First-principles data

compound & system & theory & remark & thermochemical threshold energy at 0 K [eV] \\
\hline
gas-phase dissociative electron attachment e⁻ + n-C3F7I → n-C3F7 + I⁻ & parent molecule: heptafluoro-1-iodopropane & r2SCAN-D4//ωB97X-D3(BJ) & not checked against measurements & -0.93 \\
gas-phase dissociative electron attachment e⁻ + Al(Me-amd) → Al + Me-amd⁻ & Me-amd: N,N'-dimethylacetamidinato & B2GP-PLYP-D3(BJ)//ωB97X-D3(BJ) & not checked against measurements & 2.68 \\
Si(OH)$_{3}$⁺ + Cl + 2e⁻ channel in electron ionization of gaseous SiCl(OH)$_{3}$ & - & CCSD(T)//ωB97X-D3(BJ) & not checked against measurements & 11.79 \\
HfCl⁺ + H + 2e⁻ channel in electron ionization of gaseous HfHCl & - & ωB97M-V//ωB97X-D3(BJ) & not checked against measurements; spin-contaminated & 9.86 \\
gas-phase negative ion formation via e⁻ + SiFBrI → SiBrI + F⁻ & - & B2GP-PLYP-D3(BJ)//ωB97X-D3(BJ) & not checked against measurements & 1.32 \\
gas-phase dissociative ionization e⁻ + ZnEtPh → ZnPh⁺ + C2H5 + 2 e⁻ & - & B2GP-PLYP-D3(BJ)//ωB97X-D3(BJ) & not checked against measurements & 9.87 \\
gas-phase dissociative electron attachment e⁻ + GeMe(NH2)3 → Ge(NH2)3 + CH3⁻ & - & CCSD(T)//ωB97X-D3(BJ) & not checked against measurements & 3.35 \\
the gas-phase dissociative ionization e⁻ + Cr(acac)2 → Cr(acac)⁺ + acac + 2 e⁻ & acac: acetylacetonato & PBE0-D3(BJ)//ωB97X-D3(BJ) & not checked against measurements & 10.86 \\
gas-phase dissociative electron attachment e⁻ + GeH3Ph → GeH3 + Ph⁻ & - & r2SCAN-D4//ωB97X-D3(BJ) & not checked against measurements & 2.58 \\
gas-phase dissociative electron attachment e⁻ + Rh(allyl)3 → Rh(allyl)2⁻ + allyl & - & ωB97M-V//ωB97X-D3(BJ) & not checked against measurements & 0.57 \\
the gas-phase dissociative electron attachment e⁻ + Ti(NHMe)4 → Ti(NHMe)3 + NHMe⁻ & - & r2SCAN-D4//ωB97X-D3(BJ) & not checked against measurements & 3.19 \\
gas-phase ion-pair formation e⁻ + ZrCl2(OEt) → ZrCl2⁻ + OEt⁺ (rearranged) + e⁻ & - & CCSD(T)//ωB97X-D3(BJ) & not checked against measurements & 10.16 \\